## tetragonal Tl₂TeCl₄Br₂ (I4/m, No. 87)
LDA results
remark: doubtful: it includes the strain energy of another functional's geometry
E_form: -0.88 eV per atom

## tetragonal Sc₅SiTe₄ (I4/m, No. 87), Ge-on-Si substitution, 1 in 4
HSE06 results
DOS within ~0.4 eV of E_F: 0.422 states/eV per atom